Relaxed structures from a DFT study of these cases:
- an N dangling bond (backed by two Si and one Ga) with added F near the interface of Si3N4 on the polar faces of Al0.25Ga0.75N
- an N dangling bond (backed by two Si and one Ga) near the interface of Si3N4 on the polar faces of Al0.25Ga0.75N

They can include metastable forms and reference structures, such as a clean host or a free molecule. Learned potentials proposed many of the starting structures, and made any amorphous part.

A periodic cell (Al20Ga55H20N146Si50, charge +1), relaxed in HSE06:
291
Lattice="11.4786 0 0 -0.4415 11.4701 0 -0.3003 -0.2072 23.7841" pbc="T T T"
H 7.299 10.296 0.022
N 10.201 1.204 0.47
N 0.043 6.633 0.535
N 9.176 4.412 0.679
N 6.992 1.98 0.795
N 3.834 2.716 0.832
N 0.755 3.523 0.834
N 6.091 5.027 0.769
N 2.125 8.899 0.848
N 10.565 9.68 0.83
N 4.304 11.08 0.766
N 8.307 7.371 0.924
N 5.246 8.041 0.92
N 1.638 0.416 0.951
N 3.102 5.805 0.958
N 7.472 10.417 1.007
Ga 8.742 2.499 1.247
Ga 10.142 7.858 1.341
Al 9.253 10.967 1.321
Ga 6.542 0.273 1.423
Ga 3.362 0.894 1.44
Al 0.408 1.678 1.358
Ga 5.69 3.188 1.404
Ga 10.955 4.871 1.399
Ga 1.792 7.05 1.381
Al 0.84 10.189 1.426
Ga 2.582 4.096 1.464
Ga 7.835 5.573 1.45
Al 4.762 6.268 1.462
Ga 3.902 9.33 1.497
Ga 6.989 8.628 1.554
N 9.227 10.932 3.237
N 0.359 1.751 3.273
N 8.792 2.51 3.253
N 10.965 4.84 3.311
N 10.103 7.834 3.298
N 0.862 10.071 3.332
N 6.527 0.199 3.37
N 3.494 0.949 3.384
N 5.662 3.314 3.359
N 2.576 4.048 3.408
N 7.826 5.54 3.371
N 4.825 6.321 3.381
N 1.734 7.105 3.376
N 3.899 9.316 3.423
N 6.949 8.606 3.459
Ga 1.687 0.44 3.919
Ga 10.098 1.236 3.941
Ga 6.998 2.005 3.931
Al 3.042 5.821 3.929
Ga 10.547 9.641 3.932
Ga 3.904 2.748 3.992
Ga 0.804 3.514 3.968
Ga 9.203 4.28 3.954
Al 6.088 5.048 3.98
Ga -0.032 6.6 3.997
Ga 8.331 7.334 3.984
Al 5.215 8.071 4.02
Al 2.14 8.847 4
Ga 7.453 10.428 3.972
Ga 4.346 11.136 4.037
N 1.694 0.448 5.893
N 10.096 1.216 5.893
N 6.987 1.946 5.903
N 3.894 2.737 5.935
N 0.776 3.533 5.924
N 9.251 4.288 5.905
N 6.105 5.029 5.865
N 2.999 5.828 5.858
N -0.031 6.546 5.948
N 8.333 7.346 5.92
N 5.191 8.113 5.901
N 2.164 8.837 5.903
N 10.533 9.638 5.883
N 7.421 10.443 5.925
N 4.368 11.116 5.988
Al 6.547 0.201 6.534
Ga 8.76 2.485 6.513
Ga 5.668 3.244 6.536
Ga 2.57 4.035 6.527
Al 10.982 4.788 6.525
Ga 7.871 5.543 6.501
Ga 4.774 6.304 6.521
Al 1.722 7.078 6.495
Ga 10.111 7.86 6.533
Ga 6.975 8.632 6.506
Al 3.894 9.351 6.525
Ga 0.83 10.132 6.542
Ga 9.209 10.905 6.54
Ga 3.453 0.95 6.564
Ga 0.383 1.725 6.552
N 6.535 0.201 8.441
N 10.991 4.772 8.425
N 7.821 5.534 8.44
N 1.728 7.07 8.392
N 3.921 9.308 8.419
N 3.422 0.979 8.529
N 0.413 1.685 8.525
N 8.756 2.485 8.456
N 5.629 3.263 8.494
N 2.613 3.984 8.498
N 4.824 6.291 8.49
N 10.103 7.89 8.477
N 6.942 8.608 8.453
N 0.843 10.168 8.516
N 9.209 10.898 8.494
Ga 9.195 4.292 9.025
Ga -0.042 6.584 9.024
Ga 8.309 7.34 9.012
Al 5.221 8.068 9.027
Ga 10.086 1.219 9.104
Ga 6.979 1.986 9.097
Al 3.905 2.73 9.11
Ga 0.839 3.494 9.124
Al 6.104 5.004 9.063
Ga 3.021 5.79 9.092
Ga 2.151 8.838 9.101
Ga 7.424 10.393 9.08
Ga 4.311 11.114 9.064
Al 1.711 0.433 9.154
Ga 10.554 9.675 9.179
N 8.336 7.36 10.924
N 5.204 8.053 10.922
N 3.915 2.726 11.019
N 9.193 4.298 10.951
N 6.124 4.965 10.965
N -0.021 6.622 10.953
N 7.426 10.391 11.049
N 4.266 11.019 11.009
N 1.666 0.422 11.068
N 10.07 1.277 11.051
N 7.045 1.965 11.063
N 0.821 3.478 11.142
N 2.966 5.803 11.071
N 2.171 8.777 11.079
N 10.548 9.731 11.201
Ga 10.958 4.848 11.524
Ga 6.466 0.157 11.582
Al 0.35 1.682 11.644
Al 8.79 2.562 11.575
Ga 7.857 5.599 11.578
Ga 4.794 6.239 11.551
Ga 10.088 7.882 11.592
Ga 6.978 8.578 11.553
Al 3.919 9.24 11.586
Ga 3.453 0.919 11.71
Ga 5.693 3.192 11.713
Ga 2.622 3.998 11.728
Al 1.661 7.046 11.672
Ga 9.129 11.01 11.742
Ga 0.927 10.095 11.836
H 0.265 1.517 13.235
H 3.513 1.004 13.284
N 6.133 0.101 13.423
N 8.997 2.936 13.374
N 6.958 8.256 13.445
N 10.765 5.205 13.45
N 8.057 5.769 13.498
N 4.99 6.064 13.474
N 9.98 7.813 13.491
N 1.399 7.099 13.565
N 4.043 8.658 13.554
N 5.475 3.077 13.727
N 9.039 0.003 13.803
N 3.023 4.237 13.752
N 1.542 9.785 13.815
H -0.055 4.538 13.865
Si 9.12 4.553 13.928
H 4.249 9.59 13.945
Si 8.383 7.405 14.003
Si 5.476 7.602 14.044
Si -0.241 6.831 14.113
Si 4.711 4.563 14.246
H 0.466 2.7 14.301
Si 2.375 8.324 14.321
Si 5.736 1.477 14.419
H 9.331 10.977 14.354
Si 6.973 11.219 14.486
Si 8.883 1.731 14.556
N 0.539 3.443 15.009
Si 0.897 10.592 15.104
N 7.327 1.401 15.189
Si 2.106 4.01 15.206
N 1.556 0.802 15.368
N 10.68 10.673 15.533
N 9.184 4.322 15.601
N 4.698 0.58 15.742
N 8.454 7.868 15.709
N 10.131 1.858 15.768
N 3.261 2.847 15.789
N 5.684 7.66 15.753
N 6.573 10.193 15.769
N -0.398 6.807 15.868
Si 10.599 3.487 16.035
N 4.745 4.834 15.972
N 2.81 8.049 16.014
Si -0.082 0.822 16.13
Si 3.066 1.185 16.08
H 8.999 5.114 16.2
N 1.949 5.33 16.291
Si 7.028 8.607 16.284
Si 4.379 7.971 16.747
N 1.28 10.027 16.74
Si 9.792 7.602 16.75
Si 5.277 10.919 16.754
H 6.443 2.091 16.941
Si 4.583 3.386 16.889
Si 0.465 5.798 17.03
Si 3.464 5.444 17.068
Si -0.363 10.215 17.153
N 4.231 9.629 17.339
Si 2.507 9.184 17.448
N 11.072 4.245 17.468
N 5.707 2.379 17.593
N 2.604 1.399 17.74
H 6.816 6.064 17.695
N 10.29 8.937 17.785
N -0.106 0.34 17.861
N 6.846 0.146 18.024
H 1.84 0.774 17.998
N 9.403 6.453 17.951
N 4.083 6.739 17.957
N 7.072 8.791 17.999
N 3.501 4.034 18.054
H 8.753 2.163 18.522
N 0.593 6.785 18.452
Si 7.931 6.011 18.655
Si 7.368 10.383 18.725
Si 2.683 2.75 18.805
Si 10.064 3.915 18.91
Si 5.913 1.29 19.029
N 9.666 2.231 18.96
N 8.361 4.448 19.203
Si 10.563 6.54 19.246
N 2.12 8.865 19.177
Si 10.374 0.708 19.276
N 8.981 10.701 19.334
Si 10.105 9.32 19.487
Si 6.508 8.149 19.57
Si 4.285 6.309 19.687
N 4.991 -0.051 19.806
N 1.317 3.052 19.818
Si 1.603 7.29 19.794
N 3.851 2.3 19.944
N 10.94 4.999 19.932
N 5.422 4.918 20.017
N 2.568 5.882 20.111
N 7.497 6.879 20.101
N 4.9 7.952 20.124
N 6.412 2.501 20.23
N 9.89 7.803 20.179
N 6.649 9.777 20.167
N 2.146 0.35 20.319
Si 7.117 4.071 20.304
N -0.019 9.912 20.422
Si 1.723 10.091 20.405
Si 1.129 4.68 20.473
Si 3.778 0.74 20.647
Si 4.907 3.379 20.619
Si 4.789 9.761 20.654
Si 1.133 1.615 20.903
H -0.378 10.72 20.946
N 10.995 0.953 20.99
Si 8.688 7.392 21.33
N 0.697 7.376 21.398
H 0.154 8.237 21.352
N 3.139 9.921 21.503
Si 7.262 10.112 21.771
N 8.377 0.293 22.014
N 7.347 4.34 22.037
N 0.777 4.84 22.181
N 9.546 6.042 22.21
N 8.192 8.759 22.179
N 5.53 10.168 22.248
H 7.575 0.84 22.346
N 4.067 0.957 22.321
N 4.506 3.653 22.264
Si 9.813 1.266 22.385
N 1.672 2.31 22.386
N 10.112 3.045 22.379
H 5.458 6.142 22.394
Si -0.166 6.249 22.502
Si 8.96 4.415 22.695
Si 5.762 4.756 22.805
Si 4.051 10.845 22.805
Si 3.422 2.422 22.901
Si 0.37 3.359 22.898
H 1.892 8.678 23.613
H 10.217 9.455 23.592
H 7.95 7.323 23.7
H 4.977 7.881 23.685

A periodic cell (Al20Ga55H20N146Si50, charge +1, net moment 2 μB), relaxed in HSE06:
291
Lattice="11.4786 0 0 -0.4415 11.4701 0 -0.3003 -0.2072 23.7841" pbc="T T T"
H 7.292 10.305 0.023
N 10.201 1.204 0.472
N 0.043 6.633 0.535
N 9.176 4.412 0.68
N 6.993 1.981 0.799
N 3.835 2.716 0.835
N 0.755 3.524 0.837
N 6.091 5.027 0.769
N 2.126 8.9 0.848
N 10.565 9.682 0.83
N 4.306 11.079 0.77
N 8.307 7.372 0.923
N 5.246 8.042 0.92
N 1.638 0.417 0.956
N 3.102 5.806 0.963
N 7.472 10.419 1.008
Ga 8.744 2.499 1.246
Ga 10.142 7.859 1.337
Al 9.253 10.969 1.32
Ga 6.542 0.274 1.425
Ga 3.363 0.894 1.439
Al 0.408 1.679 1.358
Ga 5.69 3.19 1.403
Ga 10.954 4.872 1.398
Ga 7.836 5.574 1.448
Ga 1.791 7.051 1.379
Al 0.84 10.19 1.425
Ga 2.581 4.096 1.463
Al 4.764 6.269 1.46
Ga 3.902 9.33 1.498
Ga 6.989 8.629 1.551
N 9.227 10.934 3.237
N 0.358 1.753 3.274
N 8.792 2.513 3.254
N 10.964 4.843 3.311
N 10.102 7.837 3.297
N 0.862 10.072 3.332
N 6.528 0.201 3.373
N 3.494 0.951 3.386
N 5.662 3.317 3.361
N 2.576 4.05 3.409
N 7.826 5.543 3.371
N 4.826 6.324 3.38
N 1.733 7.108 3.375
N 3.898 9.318 3.423
N 6.949 8.609 3.458
Ga 1.686 0.443 3.915
Ga 10.098 1.238 3.94
Ga 6.999 2.008 3.929
Al 3.041 5.825 3.924
Ga 10.546 9.643 3.931
Ga 3.904 2.751 3.991
Ga 0.803 3.517 3.965
Ga 9.203 4.282 3.952
Al 6.088 5.051 3.978
Ga -0.033 6.604 3.994
Ga 8.331 7.337 3.981
Al 5.216 8.074 4.018
Al 2.139 8.849 3.998
Ga 7.454 10.43 3.971
Ga 4.346 11.138 4.035
N 1.693 0.452 5.892
N 10.095 1.219 5.895
N 6.987 1.95 5.904
N 3.894 2.741 5.936
N 0.774 3.536 5.923
N 9.25 4.292 5.905
N 6.105 5.034 5.865
N 2.999 5.833 5.855
N -0.032 6.55 5.947
N 8.334 7.351 5.918
N 5.191 8.118 5.899
N 2.163 8.842 5.902
N 10.533 9.642 5.883
N 7.421 10.446 5.924
N 4.368 11.12 5.988
Al 6.547 0.204 6.53
Ga 8.76 2.49 6.511
Ga 5.669 3.249 6.532
Ga 2.568 4.042 6.52
Al 10.981 4.793 6.522
Ga 7.871 5.549 6.498
Ga 4.773 6.31 6.517
Al 1.721 7.084 6.491
Ga 10.111 7.864 6.531
Ga 6.975 8.635 6.504
Al 3.894 9.354 6.522
Ga 0.83 10.136 6.541
Ga 9.209 10.908 6.54
Ga 3.451 0.952 6.559
Ga 0.383 1.728 6.55
N 6.535 0.205 8.438
N 10.988 4.779 8.422
N 7.821 5.54 8.439
N 1.726 7.078 8.388
N 3.921 9.314 8.417
N 3.42 0.983 8.526
N 0.413 1.689 8.525
N 8.755 2.49 8.457
N 5.63 3.27 8.497
N 2.609 3.993 8.491
N 4.823 6.299 8.486
N 10.102 7.896 8.476
N 6.942 8.614 8.452
N 0.843 10.175 8.517
N 9.209 10.903 8.495
Ga 9.194 4.299 9.024
Ga -0.043 6.591 9.023
Ga 8.31 7.346 9.012
Al 5.221 8.075 9.027
Ga 10.085 1.223 9.103
Ga 6.98 1.986 9.089
Al 3.898 2.737 9.089
Ga 0.835 3.501 9.117
Al 6.104 5.016 9.055
Ga 3.02 5.8 9.087
Ga 2.151 8.844 9.102
Ga 7.425 10.396 9.079
Ga 4.31 11.118 9.057
Al 1.71 0.437 9.155
Ga 10.556 9.68 9.18
N 9.19 4.303 10.95
N 8.337 7.366 10.925
N 5.207 8.064 10.921
N 3.903 2.735 11.001
N 6.121 4.979 10.962
N -0.021 6.628 10.951
N 7.427 10.399 11.047
N 4.266 11.026 11.002
N 1.672 0.431 11.078
N 10.066 1.284 11.051
N 7.037 1.966 11.07
N 0.817 3.484 11.131
N 2.964 5.815 11.062
N 2.173 8.786 11.078
N 10.551 9.738 11.204
Ga 10.957 4.856 11.523
Ga 6.463 0.152 11.588
Al 0.349 1.691 11.641
Al 8.788 2.569 11.576
Ga 5.672 3.203 11.632
Ga 7.86 5.607 11.581
Ga 4.788 6.257 11.556
Ga 10.091 7.887 11.595
Ga 6.982 8.584 11.557
Al 3.92 9.247 11.592
Ga 3.461 0.925 11.691
Ga 2.61 4.016 11.708
Al 1.661 7.057 11.675
Ga 9.13 11.014 11.739
Ga 0.931 10.098 11.85
H 0.257 1.528 13.228
H 3.63 1.062 13.269
N 6.106 0.033 13.429
N 8.969 2.943 13.375
N 10.773 5.2 13.45
N 8.059 5.771 13.5
N 4.995 6.1 13.473
N 9.985 7.81 13.492
N 6.972 8.277 13.45
N 1.402 7.11 13.561
N 4.048 8.677 13.554
N 5.397 3.051 13.748
N 3.014 4.235 13.709
N 9.029 0.008 13.807
N 1.553 9.802 13.813
H -0.047 4.532 13.866
Si 9.126 4.559 13.93
H 4.249 9.613 13.938
Si 8.389 7.411 14.007
Si 5.485 7.628 14.046
Si -0.229 6.832 14.113
H 0.465 2.678 14.302
Si 4.662 4.655 14.272
Si 2.376 8.332 14.319
H 9.328 10.985 14.355
Si 5.661 1.363 14.459
Si 6.97 11.193 14.482
Si 8.859 1.734 14.555
N 0.549 3.42 15.01
Si 0.898 10.6 15.102
N 7.283 1.405 15.153
Si 2.127 3.967 15.194
N 1.542 0.809 15.359
N 10.679 10.666 15.53
N 9.191 4.322 15.6
N 3.332 2.808 15.723
N 8.46 7.864 15.713
N 4.673 0.524 15.763
N 10.115 1.852 15.761
N 5.687 7.669 15.755
N 6.588 10.195 15.788
N -0.391 6.8 15.866
Si 10.602 3.477 16.033
N 4.748 4.852 15.984
N 2.809 8.049 16.013
Si -0.09 0.818 16.13
Si 3.038 1.181 16.11
H 9.017 5.114 16.203
N 1.955 5.303 16.272
Si 7.036 8.603 16.294
N 1.287 10.035 16.742
Si 9.801 7.596 16.751
Si 4.376 7.959 16.751
Si 5.277 10.891 16.78
H 6.445 2.081 16.937
Si 4.58 3.378 16.876
Si 0.474 5.781 17.021
Si 3.457 5.43 17.076
Si -0.362 10.212 17.151
Si 2.506 9.177 17.449
N 4.236 9.607 17.362
N 11.076 4.233 17.465
N 5.708 2.373 17.584
H 6.82 6.063 17.695
N 2.595 1.399 17.75
N 10.3 8.93 17.786
N -0.123 0.334 17.857
N 9.408 6.445 17.948
N 6.845 0.141 18.032
N 3.492 4.013 18.04
N 4.071 6.73 17.962
N 7.078 8.787 18.006
H 1.935 0.703 18.079
N 0.602 6.77 18.445
H 8.739 2.163 18.556
Si 7.936 6.008 18.654
Si 7.371 10.379 18.732
Si 2.68 2.739 18.805
Si 10.067 3.909 18.91
Si 5.907 1.291 19.029
N 9.664 2.227 18.966
N 8.363 4.444 19.203
Si 10.57 6.532 19.24
N 2.115 8.86 19.18
Si 10.374 0.702 19.277
N 8.983 10.693 19.341
Si 10.11 9.314 19.488
Si 6.509 8.143 19.575
Si 4.284 6.303 19.691
N 4.988 -0.055 19.81
N 1.317 3.046 19.826
Si 1.606 7.282 19.793
N 10.942 4.993 19.931
N 3.849 2.297 19.951
N 5.422 4.916 20.019
N 2.57 5.875 20.116
N 7.5 6.874 20.102
N 4.901 7.945 20.128
N 6.411 2.5 20.228
N 9.895 7.794 20.174
N 6.648 9.771 20.172
N 2.145 0.342 20.335
Si 7.115 4.071 20.302
N -0.019 9.906 20.429
Si 1.723 10.083 20.414
Si 1.132 4.673 20.475
Si 4.906 3.377 20.619
Si 3.777 0.739 20.653
Si 4.79 9.756 20.658
Si 1.133 1.61 20.908
N 10.995 0.948 20.994
H -0.378 10.715 20.951
Si 8.693 7.387 21.328
N 0.699 7.371 21.397
H 0.155 8.232 21.35
N 3.142 9.911 21.51
Si 7.265 10.106 21.774
N 8.377 0.288 22.018
N 7.348 4.338 22.037
N 0.778 4.837 22.184
N 9.548 6.038 22.211
N 8.198 8.754 22.178
H 7.575 0.835 22.346
N 4.069 0.952 22.327
N 4.507 3.651 22.267
N 5.532 10.163 22.253
Si 9.814 1.263 22.384
N 1.672 2.306 22.392
N 10.112 3.042 22.382
H 5.459 6.142 22.395
Si -0.165 6.246 22.5
Si 8.96 4.413 22.694
Si 5.763 4.755 22.803
Si 4.053 10.84 22.808
Si 3.422 2.419 22.901
Si 0.37 3.356 22.899
H 1.893 8.681 23.613
H 10.217 9.457 23.592
H 7.951 7.326 23.699
H 4.976 7.882 23.685

A periodic cell (Al20FGa55H20N146Si50), relaxed in r2SCAN:
292
Lattice="11.4786 0 0 -0.4415 11.4701 0 -0.3003 -0.2072 23.7841" pbc="T T T"
H 7.286 10.321 0.02
N 10.2 1.201 0.478
N 0.044 6.632 0.542
N 9.175 4.408 0.682
N 6.994 1.982 0.783
N 3.834 2.716 0.836
N 0.751 3.523 0.841
N 6.093 5.028 0.768
N 2.13 8.9 0.838
N 10.567 9.683 0.818
N 4.307 11.081 0.779
N 1.64 0.419 0.946
N 3.105 5.807 0.945
N 8.307 7.372 0.919
N 5.248 8.044 0.908
N 7.473 10.425 1.006
Ga 8.745 2.499 1.243
Ga 10.144 7.859 1.329
Al 9.255 10.97 1.313
Ga 6.54 0.279 1.422
Ga 3.364 0.896 1.438
Al 0.408 1.68 1.355
Ga 5.691 3.19 1.397
Ga 10.953 4.874 1.4
Ga 7.838 5.573 1.444
Al 4.768 6.271 1.448
Ga 1.795 7.051 1.372
Al 0.845 10.19 1.411
Ga 2.582 4.099 1.456
Ga 6.991 8.634 1.54
Ga 3.906 9.332 1.494
N 9.235 10.941 3.231
N 0.365 1.758 3.271
N 8.796 2.518 3.252
N 10.971 4.849 3.312
N 10.11 7.846 3.29
N 0.869 10.079 3.322
N 6.534 0.21 3.37
N 3.498 0.958 3.385
N 5.668 3.324 3.356
N 2.583 4.059 3.404
N 7.831 5.55 3.368
N 4.831 6.332 3.371
N 1.743 7.116 3.37
N 6.955 8.616 3.449
N 3.904 9.324 3.42
Ga 1.691 0.448 3.919
Ga 10.105 1.245 3.941
Ga 7.004 2.017 3.93
Al 3.049 5.832 3.923
Ga 10.555 9.652 3.928
Ga 3.91 2.758 3.988
Ga 0.812 3.521 3.965
Ga 9.208 4.289 3.95
Al 6.094 5.06 3.973
Ga -0.025 6.612 3.989
Ga 8.34 7.346 3.973
Al 5.223 8.081 4.012
Al 2.144 8.859 3.995
Ga 7.463 10.438 3.966
Ga 4.351 11.147 4.034
N 3.008 5.849 5.85
N 1.705 0.465 5.893
N 10.108 1.232 5.894
N 6.998 1.963 5.902
N 3.906 2.756 5.932
N 0.785 3.548 5.921
N 9.262 4.304 5.901
N 6.116 5.047 5.86
N -0.02 6.563 5.94
N 8.347 7.365 5.91
N 5.2 8.134 5.892
N 2.174 8.857 5.897
N 10.548 9.656 5.879
N 7.432 10.46 5.919
N 4.379 11.135 5.987
Al 6.559 0.219 6.531
Ga 8.772 2.503 6.513
Ga 5.681 3.264 6.537
Ga 2.579 4.056 6.524
Al 10.993 4.807 6.521
Ga 7.885 5.563 6.496
Ga 4.784 6.324 6.518
Al 1.731 7.101 6.492
Ga 10.125 7.878 6.529
Ga 6.987 8.648 6.501
Al 3.903 9.37 6.523
Ga 9.222 10.919 6.539
Ga 3.464 0.97 6.564
Ga 0.396 1.741 6.558
Ga 0.843 10.151 6.551
N 6.552 0.223 8.437
N 11.006 4.797 8.415
N 7.841 5.561 8.431
N 1.739 7.104 8.382
N 6.957 8.63 8.444
N 3.935 9.336 8.413
N 3.437 1.012 8.531
N 0.434 1.703 8.53
N 8.771 2.506 8.456
N 5.647 3.291 8.499
N 2.623 4.013 8.486
N 4.84 6.322 8.478
N 10.122 7.918 8.47
N 0.863 10.2 8.527
N 9.227 10.917 8.489
Ga 9.214 4.318 9.028
Ga -0.026 6.609 9.029
Ga 8.331 7.369 9.012
Al 5.236 8.098 9.029
Ga 10.103 1.236 9.108
Ga 6.998 2.002 9.099
Al 3.913 2.768 9.104
Ga 0.851 3.522 9.132
Al 6.124 5.043 9.05
Ga 3.031 5.822 9.09
Ga 2.168 8.864 9.117
Ga 7.444 10.411 9.08
Ga 4.324 11.14 9.059
Al 1.735 0.461 9.174
Ga 10.574 9.699 9.191
N 9.21 4.319 10.947
N 6.148 5.018 10.945
N 8.363 7.397 10.918
N 5.224 8.097 10.916
N 10.09 1.291 11.047
N 3.921 2.782 11.014
N 2.974 5.848 11.037
N -0.002 6.65 10.95
N 7.45 10.413 11.038
N 4.279 11.058 11.002
N 1.72 0.467 11.112
N 7.06 1.984 11.082
N 0.825 3.498 11.129
N 2.197 8.815 11.085
N 10.58 9.765 11.208
Ga 10.979 4.876 11.534
Ga 6.488 0.161 11.591
Al 8.82 2.583 11.583
Ga 5.702 3.252 11.626
Ga 7.886 5.635 11.58
Ga 4.793 6.283 11.551
Ga 10.117 7.911 11.608
Ga 6.998 8.601 11.565
Al 3.945 9.275 11.616
Ga 3.514 0.981 11.686
Al 0.364 1.712 11.662
Al 1.681 7.08 11.682
Ga 2.597 4.069 11.781
Ga 9.147 11.027 11.761
Ga 0.96 10.122 11.879
H 0.258 1.491 13.234
H 3.921 1.192 13.306
N 6.078 -0.096 13.406
N 9.056 2.929 13.373
N 10.818 5.214 13.458
N 8.138 5.804 13.47
N 4.987 6.12 13.45
N 10.018 7.852 13.503
N 6.988 8.284 13.452
N 1.406 7.165 13.552
N 4.066 8.697 13.561
N 5.464 3.147 13.733
N 2.892 4.289 13.663
N 9.023 -0.019 13.794
N 1.586 9.846 13.821
H 0.005 4.548 13.878
Si 9.167 4.563 13.922
H 4.28 9.634 13.945
Si 8.419 7.431 14.004
Si 5.496 7.622 14.046
Si -0.202 6.854 14.122
Si 4.475 4.702 14.218
H 0.409 2.639 14.297
F 6.674 3.741 14.313
Si 2.393 8.353 14.319
H 9.322 10.961 14.348
Si 5.531 1.248 14.403
Si 8.817 1.719 14.546
Si 6.955 11.151 14.47
N 0.519 3.365 15.017
N 7.218 1.357 15.071
Si 2.135 3.879 15.137
Si 0.886 10.601 15.116
N 1.503 0.802 15.384
N 10.661 10.635 15.542
N 9.191 4.322 15.591
N 3.339 2.725 15.713
N 8.467 7.862 15.715
N 4.626 0.423 15.768
N 10.052 1.817 15.79
N 5.689 7.644 15.759
N 6.587 10.168 15.795
N 4.654 4.845 15.941
N -0.389 6.795 15.874
Si 10.582 3.442 16.034
N 2.806 8.04 16.008
Si -0.129 0.801 16.141
Si 3 1.164 16.155
H 9.011 5.11 16.197
N 1.916 5.238 16.257
Si 7.034 8.581 16.3
Si 4.515 3.344 16.829
Si 9.802 7.586 16.755
Si 4.368 7.915 16.752
N 1.283 10.018 16.756
Si 5.26 10.848 16.78
H 6.393 2.056 16.895
Si 0.47 5.741 17.012
Si 3.407 5.39 17.064
Si -0.368 10.194 17.162
N 4.245 9.559 17.398
N 11.044 4.199 17.473
Si 2.507 9.156 17.457
N 5.676 2.357 17.562
H 6.801 6.044 17.696
N 2.585 1.339 17.804
N 10.298 8.913 17.805
N -0.154 0.311 17.87
N 9.39 6.435 17.947
N 6.847 0.118 18.029
N 4.035 6.694 17.958
N 7.081 8.761 18.014
N 3.478 3.997 18.058
H 2.025 0.605 18.211
N 0.595 6.736 18.449
H 8.748 2.126 18.486
Si 7.92 5.99 18.651
Si 7.365 10.357 18.737
Si 2.657 2.726 18.799
Si 10.047 3.878 18.916
Si 5.908 1.277 19
N 9.627 2.197 18.994
N 8.344 4.425 19.197
Si 10.556 6.507 19.233
N 2.098 8.843 19.195
Si 10.352 0.679 19.285
N 8.97 10.666 19.37
Si 10.104 9.292 19.505
Si 6.495 8.121 19.578
Si 4.264 6.275 19.679
N 4.97 -0.061 19.809
N 1.28 3.022 19.826
Si 1.596 7.262 19.798
N 10.916 4.971 19.94
N 3.792 2.305 19.993
N 5.416 4.904 20.021
N 2.555 5.854 20.134
N 7.492 6.858 20.108
N 4.887 7.92 20.129
N 6.386 2.478 20.221
N 9.894 7.767 20.18
N 6.631 9.753 20.176
Si 7.101 4.043 20.294
N 2.134 0.314 20.374
Si 1.711 10.059 20.441
Si 1.113 4.649 20.472
N -0.035 9.884 20.462
Si 4.883 3.371 20.611
Si 3.767 0.741 20.654
Si 4.776 9.737 20.658
Si 1.119 1.593 20.915
N 10.98 0.931 21.005
H -0.394 10.698 20.978
Si 8.687 7.371 21.329
N 0.7 7.367 21.421
H 0.159 8.231 21.38
N 3.134 9.875 21.534
Si 7.255 10.093 21.774
N 8.362 0.282 22.021
N 7.345 4.316 22.035
N 0.769 4.827 22.187
N 9.542 6.029 22.224
N 8.199 8.745 22.181
N 4.068 0.941 22.334
N 4.506 3.647 22.271
N 5.526 10.147 22.264
H 7.559 0.825 22.36
Si 9.803 1.255 22.377
N 1.663 2.295 22.4
N 10.105 3.034 22.382
H 5.472 6.141 22.396
Si -0.166 6.241 22.505
Si 8.955 4.403 22.69
Si 5.763 4.75 22.797
Si 4.047 10.827 22.812
Si 3.42 2.413 22.898
Si 0.367 3.349 22.901
H 1.906 8.673 23.6
H 10.216 9.453 23.578
H 7.949 7.325 23.692
H 4.977 7.897 23.671
